Calculated properties

Crystal & Space group & System & Functional & Remark & Result \\
\hline
free-standing (010) slab of polar orthorhombic (Pca21) HfO$_2$ with 6 cation layers & - & polar axis c, 2×1 cell, bare, doped with 2 N for O and 1 O vacancy per 53 Å² cell, dopants in the middle layers & r2SCAN+rVV10 & not checked against measurements; the doped film is only metastable & mean N–cation coordination number 4; mean N bond distance 2.125 Å; ⟨q$_{Bader}$⟩ of N -1.66 e; shortest interatomic distance d(N–N) 3.50 Å; closest N-to-O-vacancy distance 3.89 Å; bond-vector change averaged over bonds far from the dopants 0.11 Å \\
cubic In$_2$O$_3$ (space group Ia-3) in which Mo replaces 3.12% of the In atoms (9.5×10²⁰ cm⁻³) & - & periodically repeated neutral dopants, site with 6 O neighbors and point symmetry -3, r2SCAN lattice constants of the pristine host, no SOC & TASK on r2SCAN geometries & not checked against measurements; another form is close in energy, and other methods may prefer it & shift ΔE of the lowest CBM-derived majority-spin level upon doping -0.278 eV; spectral weight of the lowest majority-spin level of the split conduction band minimum 12 %; doping-induced shift of the second-lowest majority-spin CBM sublevel 0.100 eV; majority-spin weight of the second-lowest level split from the CBM 86 % \\
the reaction chd* → cyclo[CH2CHCHCHCHCH]* + H* on Ir(111) precovered with 1.9 hfac per nm² & - & 1.61 nm² cell, chd: 1,3-cyclohexadiene, hfac: hexafluoroacetylacetonate & harmonic transition-state theory on optB88-vdW//rev-vdW-DF2 & the same calculation in rev-vdW-DF2 missed its lab check on clean surfaces' barriers; may be too fast, as any rise to the separated fragments isn't counted & log10(k$_1$/s⁻¹), forward step, T = 200 °C 8.0; log10(k$_1$/s⁻¹), forward step, T = 300 °C 8.9; log10(k$_1$/s⁻¹), forward step, T = 400 °C 9.5 \\
h-BN & P6$_3$/mmc & Be$_{B}$–Be$_{B}$, at the measured lattice, charge +1, spin 3/2, about C1 symmetry, nucleus: N with 2 B at 1.46 Å and 1 Be at 1.67 Å, 2.55 Å from the atom with the most spin & HSE06 & - & p-orbital spin population in the atom's PAW sphere 0.432 electrons \\
pristine Pd(111) & - & Si atom (in C6H18N3Si; bonded to 3 N, and to 2 Pd of the surface) of reacted SiH(NMe2)3 (split into C6H18N3Si (on Pd) and H (on Pd)), adsorbate coverage of 0.95 per nm² & RPBE ΔSCF on r2SCAN+rVV10 geometries & its lab check passed, but had no case like this; other products may be lower & E$_B$(Si 2p3/2) (E$_F$ = 0, calibrated to one experimental line) 100.84 eV \\
hydroxylated hexagonal La2O3(0001), with 10.0 OH per nm² & - & reaction O-H* + O-Ta(NMe2)4* → (O)2Ta(NMe2)3* + HNMe2 (later ligand exchange; following O-H* + Ta(NMe2)5 → O-Ta(NMe2)4* + HNMe2; the grafted Ta is bonded to one O of the surface), 1.20 nm² cell & HSE06-D3(BJ)//r2SCAN+rVV10 & r2SCAN+rVV10 missed its lab check on barriers & activation energy E$_a$ 0.33 eV; reverse activation energy from an intermediate 0.25 eV \\
amorphous In-Ga-Zn-O (In:Ga:Zn = 2:3:1) & - & Ga atom (with a share of the trapped electrons; neighbours O at 1.84, 1.90 and 1.91 Å; nearest metal Ga at 2.43 Å; 4.59 Å from the defect) at an O vacancy holding one H (charge -1; as H on metal; the missing O was bonded to 2 In and 1 Ga; nearest metals In at 1.6 Å, Ga at 2.4 Å, In at 2.4 Å, Ga at 2.8 Å and Zn at 3.1 Å) & r2SCAN & a learned potential made the glass; metals trap two of the electrons, and in HSE06 such forms are almost never as stable as charge +1 & s-electron gain inside the atomic sphere vs. the same atom with no defect 0.12 \\
Cd adatom on free-standing 1H-WSe$_2$ monolayer with a WSe_3 vacancy cut from the upper face, one W removed with three of its Se neighbours & - & where the adatom comes to rest after approaching the upper face & r2SCAN+rVV10 & - & Q$_B$(Cd) 0.41 e; local magnetic moment on the Cd atom from Hirshfeld partitioning 0.00 μ_B; M$_{tot}$ 0.0 μ_B; shortest Cd-Se distance 2.59 Å; shortest Cd-W distance 2.88 Å \\
O vacancy plus H close to the interface between SiO$_2$ and the (1$\bar{1}$00) face of GaN & - & d$_{int}$ = 0.7 Å (in a-SiO$_2$, from interface #1) & r2SCAN & one site in one model; not checked against measurements & passivation energy ΔE$_{pass}$ w.r.t. molecular H$_2$ at E$_F$ − E$_{VBM}$ = E$_g$/2 in GaN (< 0 if exothermic) -0.71 eV \\
α-cristobalite SiO$_2$(101) with 4.9 single Si-OH groups per nm² & - & reaction O-Mn(C5H5)* + H2S → O-Mn(SH)* + CpH (co-reactant's ligand exchange; following O-H* + MnCp2 → O-Mn(C5H5)* + CpH; the grafted Mn is bonded to one O and one OH of the surface), 1.63 nm² supercell & rev-vdW-DF2//r2SCAN+rVV10 & not checked against measurements; the reference surface isn't in its lowest form; the reference surface relaxed to a lower form & adsorption energy of the reactant before it reacts (negative values mean binding) -0.45 eV; E(separated products) − E(separated reactants) -0.14 eV; reaction energy from separated reactants to adsorbed products, before desorption -0.87 eV; E$_{des}$ of the gaseous product 0.73 eV \\
RhO(cod) adsorbed on Rh(100) & - & cod: 1,5-cyclooctadiene & rev-vdW-DF2 & this method missed its lab check & formation energy taking Rh(s), CH$_4$(g), H$_2$O(g) and H$_2$(g) as the reference states 6.57 eV \\
amorphous In-Ga-Zn-O (In:Ga:Zn = 2:1:3) & - & O atom (neighbours Ga at 1.91 Å (which has 4 O), Zn at 2.00 Å (4 O), Zn at 2.11 Å (4 O), In at 2.17 Å (4 O)), no defects, quench #3, broadening = 1 eV, energy calibrated to expt. ZnO peak & r2SCAN with a full core hole & not checked against measurements; a learned potential made the glass & cross section at the 1st of 4 maxima in the O K-edge NEXAFS spectrum 1.06 Mb; oxygen K-edge photoabsorption cross section at peak 2 of 4 1.09 Mb; photoabsorption cross-section σ at the 3rd of 4 O K-edge peaks 0.66 Mb; cross section at the 4th of 4 maxima in the O K-edge XANES 0.40 Mb \\
Mo interstitial in a-GeSe & - & total charge +2, E$_F$ halfway between the band edges, sample mean over cells with the metal at each cell's lowest-energy site & DD-PBE0 on r2SCAN geometries & not checked against measurements; a learned potential made the glass; an electronic state is unsure & solution energy relative to a free Mo atom -5.18 eV \\
amorphous Al2O3 between Pt(111) electrodes & - & O atom (bonded to 3 Al at 1.84 to 2.27 Å and 1 Pt at 2.12 Å; 2.5 Å into the amorphous Al2O3 from the electrode's outer plane) in a stack & r2SCAN ΔSCF & atoms' shifts narrowly missed their lab check; one small model of the interface; the shift's zero is unsure by a few tenths of an eV & ΔBE(O 1s) vs. the mean in amorphous Al$_2$O$_3$ at 3–5.5 Å from the metal -1.07 eV \\
ZrC & Fm$\bar{3}$m & one O atom captured by the C monovacancy, O coordination: 6 Zr, incl. E$_f$(V_C) vs. elemental C, O source: H$_2$O, H$_2$ released & r2SCAN & not checked against measurements & E$_{sol}$ (no ZPE) -2.22 eV; E$_{sol}$ (with ZPE) -2.46 eV \\
hydrolysis of the Si–N bond in the silicon nitride cluster model SiF$_3$-NHSiH$_3$ by water in aqueous solution & - & no added explicit waters, c(etchant) = 1 mol dm⁻³, alternative associative mechanism, the lowest path found being another & r2SCAN-D4/SMD//B3LYP-D4 & this method missed its lab check; ωB97M-V's Si-N barriers are far below those from measured etch rates & Gibbs energy of activation at 25 °C taken as the largest increase from the reactants or any preceding minimum 93.0 kJ/mol \\
SiH$_2$F* dissociation to SiHF* and H* on NiSi(010) with mixed Ni/Si termination (indexed with b < a < c) & - & - & RPBE//rev-vdW-DF2 & a bond is so stretched that an adsorbate may be little more than its pieces; the saddle has no imaginary mode on a rigid slab; the barrier may be too low, as DFT didn't follow the whole path & E$_a$ from the adsorbed reactant 0.16 eV \\
gas-phase conversion of Al(C$_2$H$_5$)I$_2$ to AlI$_3$ via protonolysis by HI with release of C$_2$H$_6$ & - & - & ωB97X-D3(BJ) & - & d(Al-C) for the reacting bond of reactant 1 1.94 Å; Al–C Mayer bond order in the first reactant (reacting bond) 1.09; Hirshfeld atomic charge on aluminum in reactant 1 0.43 e; d(H–I) of the reacting bond in the second reactant 1.61 Å; Mayer bond order of the reacting H-I bond in the second reactant 0.99 \\
2H-AlN & - & Si$_{Al}$–V$_{Al}$, charge +1, spin 3/2, about C1 symmetry, nucleus: Al with 4 N at 1.87 to 1.89 Å, 1.88 Å from the atom with the most spin & r2SCAN on HSE06 geometries & the ground state is unsure; the isotropic part lacks core polarization & ²⁷Al Fermi contact coupling A$_{iso}$ -9.77 MHz; b(²⁷Al) = (A$_∥$ − A$_{iso}$)/2 0.30 MHz \\
ordered Hf$_{0.5}$Zr$_{0.5}$O$_2$ & Pc & N$_{O}$–Sc$_{Hf}$, polar orthorhombic phase, Hf and Zr in alternate (001) planes, charge +1, at a 3-fold site of O, C1 symmetry, atom: the defect's N, with 1 O, 1 Sc and 1 Zr as neighbours & r2SCAN & - & ω$_E$ (stiffest axis, all other atoms clamped) 736 cm-1; Einstein wavenumber along the intermediate principal axis (all other atoms fixed) 620 cm-1; lowest principal Einstein frequency of the atom with the rest of the lattice held fixed 329 cm-1 \\
single layer of MoS$_2$, modified by S→Cl substitution at 2.9 per nm² & - & recoil ejection of MoCl from the surface, outward-normal kick to the whole MoCl group incl. shared ligands, 4 Mo-S, 1 Mo-Cl and 2 Cl-Mo bonds to the surface, Mo 1.90 Å below the highest atom, 1.40 nm² cell, 0 K & r2SCAN molecular dynamics & not checked against measurements; it probably has to squeeze past another atom; the threshold for a recoil of one of its atoms alone could be quite different & recoil ejection threshold for Mo leaving as MoClS 14.4 eV \\
an extra Br atom in amorphous Ta2N & - & in one cell, at the most stable site, with nearby atoms Ta 2.61, Ta 2.63, Ta 2.71, Ta 2.75, Ta 2.76, N 2.89 Å away, without zero-point energy & PBEsol on rescaled r2SCAN geometries & not checked against measurements; a cell of the glass isn't fully settled; a most stable site has a host atom moved to another place, and a lower one may have been missed; a learned potential made the glass & E$_{sol}$ (most stable site, per atom, vs. Br$_2$ gas) -0.10 eV \\
Si(111), with one OH on each top Si atom & - & ordered monolayer of the silanetriol C18H40O3Si (O-H* + R-Si(OH)3 → O-Si(OH)2R* + H2O, R = octadecyl), surface density 3.91 molecules per nm², 2 in each cell & rev-vdW-DF2 & this kind of calculation missed its lab check; the silanes aren't cross-linked & coating thickness t (highest atom of the surface before coating to highest atom of the monolayer, H ignored) 18.1 Å \\
Si–O bond cleavage in Si(OSiH$_3$)$_3$-OSiH$_3$ (SiO$_2$ cluster model) by OH⁻ and N(CH$_3$)$_4$⁺ in aqueous solution & - & reactants plus 3 explicit H2O, preformed etchant complex conc. 1 M, associative mechanism & r2SCAN-D4/SMD//B3LYP-D4 & this method missed its lab check & Gibbs energy of activation at 25 °C taken as the largest increase from the reactants or any preceding minimum 51.2 kJ/mol; per-bond log10 TST rate (rate in s⁻¹) for 1 M preassociated etchant at T = 25 °C 3.8 \\